Relaxed structures from a DFT study of the gas-phase oxidative addition Ir(CH2CHCH2)(CO)3 + NH3 → IrH(CH2CHCH2)(NH2)(CO)3

They can include metastable forms and fragments. Learned potentials proposed many of the starting structures.

A free molecule (6 C, 8 H, 1 Ir, 1 N and 3 O atoms, singlet), relaxed in ωB97X-D3(BJ):
19
pbc="F F F"
Ir -0.131 0.674 0.896
C 0.153 -2.253 -1.822
H -0.492 -1.735 -2.542
H 0.165 -3.347 -1.859
C 0.901 -1.573 -0.946
H 1.534 -2.148 -0.255
C 0.938 -0.084 -0.801
H 0.482 0.388 -1.685
H 1.981 0.259 -0.733
C 0.637 -0.713 1.978
O 1.155 -1.5 2.617
C -1.77 -0.299 0.172
O -2.666 -0.771 -0.324
C -0.976 1.676 2.36
O -1.417 2.319 3.184
H 1.187 1.536 1.167
N -0.766 2.167 -0.412
H -0.008 2.355 -1.06
H -0.907 3.051 0.067
